Computed values

## ZrTiSn2S8 (space group P3m1), In substituting for Sn (site 2 of 2), 1 in 6
PBE+D3(BJ) results
remark: doubtful: the moment doesn't fit the electron count, so bands are partly filled on this k-mesh
net spin moment of the cell: 0.711 μB
largest spin moment on one atom: 0.069 μB

## ordered Mg<sub>0.25</sub>Zn<sub>0.75</sub>O (space group Cm)
MACE-MPA-0+D3(BJ) (machine-learned potential) results
volume: 12.1 Å³/atom

## (110)-oriented rock salt scandium nitride surface (space group Fm-3m), 9.6 Å thick layer
DFT-PBEsol results
electron affinity: 2.69 eV

## GeMgO<sub>6</sub>Sc<sub>2</sub> (space group P2<sub>1</sub>/c)
DFT-r2SCAN results
lattice constant a: 5.011 Å
lattice constant b: 5.329 Å
lattice constant c: 8.967 Å
density: 4.711 g/cm³
mean distance to the nearest neighbour: 1.937 Å
β of the conventional cell: 123.6 °